Formula, Space group, Case, Functional, Result
zinc blende GeSi, -, "tungsten atom occupying a germanium lattice site, ordered host lattice, charge-neutral defect, N↑ − N↓ = 2", DFT-r2SCAN, distance from W to Si (the 4 nearest Si) 2.44 Å; stretching force constant between W and Si (the 4 nearest Si) 10.2 eV/Å²
3C-SiC, F-43m, "W on C's site, charge +2, W relaxed off the site", DFT-r2SCAN, distance from W to Si (the 3 nearest Si among the neighbors of W and of its starting site) 2.27 Å; stretching force constant between W and Si (the 3 nearest Si among the neighbors of W and of its starting site) 19.3 eV/Å²; distance from W to C (the 3 nearest C among the neighbors of W and of its starting site) 2.36 Å; stretching force constant between W and C (the 3 nearest C among the neighbors of W and of its starting site) 5.1 eV/Å²; distance from W to Si (the 4th nearest Si among the neighbors of W and of its starting site) 2.68 Å; stretching force constant between W and Si (the 4th nearest Si among the neighbors of W and of its starting site) 4.4 eV/Å²